Formula, Functional, Bulk modulus [GPa], expt.
rock salt TiN, r2SCAN0, 324, bulk modulus = 292 GPa